Calculated properties

| crystal | case | theory | remark | result |
|---|---|---|---|---|
| otherwise H-covered Si(110) | reaction SiHCl3(g) → SiHCl2* + Cl* (dissociative adsorption; SiHCl2 goes to the Ge atom and Cl to the Si atom) at two bonded surface atoms (bare Si and bare Ge), 1.25 nm² cell | RPBE//r2SCAN+rVV10 | r2SCAN+rVV10 missed its lab check on barriers | activation energy from the adsorbed state 0.48 eV; E_TS relative to separated reactants 0.73 eV; barrier for the reverse reaction 1.67 eV; overall activation energy, largest rise from any state to a later one 0.73 eV |
| α-cristobalite SiO2(101) with 4.9 single Si-OH groups per nm² | reaction O-H* + GaEt3 → O-GaEt2* + C2H6 (first ligand exchange), 1.63 nm² supercell | ωB97M-V//r2SCAN+rVV10 | r2SCAN+rVV10 missed its lab check on barriers | activation energy from the adsorbed state 0.89 eV; E_TS relative to separated reactants -0.12 eV; reverse activation barrier measured from the adsorbed final state 1.75 eV; overall barrier height, largest energy difference between any state and a later, higher one, counting desorption 0.89 eV |
| amorphous HfO2 film surface with an areal OH density of 6.7/nm² | reaction [I]* + Hf(NMe2)4 → NMe2* + [I]Hf(NMe2)3 (Hf(NMe2)4 = tetrakis(dimethylamido)hafnium) at a full inhibitor layer of iodoethane (bound by EtI → C2H5* + I*; 1.7 per nm²), surface cell area 1.19 nm² | r2SCAN+rVV10 | not checked against measurements; crowded by its periodic images; from a constrained structure, not a true saddle; one patch of a glass that a learned potential made; the constraint may raise the top | activation barrier from the adsorbed state 0.47 eV |
| β-Si3N4(0001) with 6.0 Cl and 6.0 NH per nm² | reaction Mo(CO)6 → Mo(CO)5* + CO, 1.50 nm² cell | ωB97M-V//r2SCAN+rVV10 | r2SCAN+rVV10 missed its lab check on barriers | activation barrier from the adsorbed state 1.45 eV; E_TS relative to the separated reactants 1.02 eV |
| clean (110) surface of tungsten | reaction OctSH → C8H17S* + H* (OctSH = 1-octanethiol), surface cell area 1.48 nm² | r2SCAN+rVV10 | this method missed its lab check on barriers; crowded by its periodic images | activation barrier from the adsorbed state 0.36 eV; E_TS relative to the separated reactants -2.25 eV |
| clean (111) surface of copper | reaction RuCp2 → Ru(C5H5)* + C5H5* (RuCp2 = bis(cyclopentadienyl)ruthenium), surface cell area 0.88 nm² | optB88-vdW//r2SCAN+rVV10 | r2SCAN+rVV10 missed its lab check on barriers; the saddle may be that of another motion | activation barrier from the adsorbed state 2.61 eV; E_TS relative to the separated reactants 1.93 eV |
| H-terminated Si(100)-(2×1) with one H per dimer atom | reaction Si-H* + GaMe3 → Si-GaMe2* + CH4 (ligand exchange on a hydrogen-ended surface), 1.18 nm² supercell | rev-vdW-DF2//r2SCAN+rVV10 | not checked against measurements | activation energy from the adsorbed state 1.02 eV; E_TS relative to separated reactants 0.61 eV; reverse activation barrier measured from the adsorbed final state 1.68 eV; overall barrier height, largest energy difference between any state and a later, higher one, counting desorption 1.02 eV |
| H-passivated AlN(000-1) | reaction Ga(CH3)3(g) + H* → Ga(CH3)2* + CH4(g) (exchange with a surface group; the molecule's C atom bonds to the surface group's H atom, and the rest of the molecule stays on the surface) at a surface N atom, three-quarters of the surface atoms H-terminated, A = 1.00 nm² per cell | RPBE//r2SCAN+rVV10 | not checked against measurements | activation energy from the adsorbed state 1.33 eV; E_TS relative to separated reactants 0.94 eV; reverse activation barrier measured from the adsorbed final state 0.92 eV |
| clean (110) surface of molybdenum | reaction C7H5O* + H2 → benzaldehyde + H* at a full inhibitor layer of benzaldehyde (bound by benzaldehyde → C7H5O* + ½ H2; 2.0 per nm²), surface cell area 1.54 nm² | r2SCAN+rVV10 | this method missed its lab check on layers' densities and losses; a barrierless path may exist; the saddle covers only part of the step; the saddle may be that of another motion; the top comes before the co-reactant splits | activation barrier from the adsorbed state 0.26 eV; E_TS relative to the separated reactants -0.08 eV; maximum barrier from a local minimum on the reaction path 0.90 eV |
| amorphous Al2O3 with 7.2 OH per nm² | etch step *Al + *OH + HCl(g) + H2O(g) → *Al-Cl + H2O(g) + H2O(g) (HCl turning OH into H2O, with H2O as the proton's relay), 1.11 nm² cell | ωB97M-V//r2SCAN+rVV10 | not checked against measurements; a barrierless path may exist; a higher saddle may lie on the way; one patch of a glass that a learned potential made; other bonds change too; the saddle covers only a later part of the step; the saddle may be that of another motion; the surface is metastable, as it has a lower form | E_a (relative to an intermediate) 0.09 eV; transition state energy with respect to the separated reactants -1.16 eV; maximum energy climb along the path through desorption, from any state to a later one 1.16 eV |
| amorphous Si2N2O | reaction Si-O + HF → Si-F + H-O of one molecule with one Si-O bond, at the bond with the lowest transition state found | r2SCAN+rVV10 | barely checked against measurements; a learned potential made the glass; probably about 0.2 eV too low, to judge by coupled cluster on molecules; the molecule may have easier ways to react; the attacked bond doesn't fully break | reaction barrier measured from the molecule's most stable state beside the bond 0.63 eV |